Formula	Case	Theory	Remark	Harmonic frequency [cm^-1]
SiO2(101) (α-cristobalite, 4.9 single silanols/nm²)	band of the C-H stretch of CH3 bonded to N (one mode per cell) at the reacting site after the step O-H* + HfCp(NMe2)3 → O-Hf(NMe2)3* + CpH, cell covering 1.6 square nanometres	PBEsol	such values missed their lab check in r2SCAN+rVV10; the product may have lower forms	3057